We ran MACE-MPA-0 (machine-learned potential) on YScIn2N4 (Imma) (Imma ordering, 62% unlike pairs) and found that its transverse wave speed cT in a polycrystalline solid is 3.863 km/s and its Debye temperature ΘD from the average sound velocity is 541.8 K. We ran DFT-LDA on GaAl2AsSb2 (P3m1) and found that its transverse wave speed cT in a polycrystalline solid is 2.724 km/s and its Debye temperature ΘD from the average sound velocity is 302.4 K. When GaBAsSb (R3m) is calculated with GGA-PBE, the transverse wave speed cT in a polycrystalline solid is 3.179 km/s and the Debye temperature ΘD from the average sound velocity is 378.4 K. When Al3P2As (I-4m2) is calculated with GGA-PBEsol, the transverse wave speed cT in a polycrystalline solid is 3.920 km/s and the Debye temperature ΘD from the average sound velocity is 469.1 K. When Ga3P2As (Imm2) is calculated with GGA-PBEsol, the transverse wave speed cT in a polycrystalline solid is 3.294 km/s and the Debye temperature ΘD from the average sound velocity is 394.8 K. When Zn2PbBi (Pm) is calculated with GGA-PBEsol, the transverse wave speed cT in a polycrystalline solid is 1.461 km/s and the Debye temperature ΘD from the average sound velocity is 171.4 K. When CdZnSSe (Pmm2) is calculated with GGA-PBE, the transverse wave speed cT in a polycrystalline solid is 2.108 km/s and the Debye temperature ΘD from the average sound velocity is 241.5 K. We ran MACE-MPA-0 (machine-learned potential) on FeCoB2 (Cc) and found that its transverse wave speed cT in a polycrystalline solid is 4.533 km/s and its Debye temperature ΘD from the average sound velocity is 757.8 K. When YAlN2 (Ima2) is calculated with PET-OMAD-S (machine-learned potential), the transverse wave speed cT in a polycrystalline solid is 2.718 km/s and the Debye temperature ΘD from the average sound velocity is 379.6 K. When SnGe3Si2N8 (Pm) is calculated with GGA-PBE, the transverse wave speed cT in a polycrystalline solid is 3.961 km/s and the Debye temperature ΘD from the average sound velocity is 566.1 K. When Mg2Sb3AsO12 (Cmm2) is calculated with r²SCAN, the transverse wave speed cT in a polycrystalline solid is 4.396 km/s and the Debye temperature ΘD from the average sound velocity is 658.8 K. We ran GGA-PBEsol on La2GeSiO7 (Cm) and found that its transverse wave speed cT in a polycrystalline solid is 2.386 km/s and its Debye temperature ΘD from the average sound velocity is 324.5 K.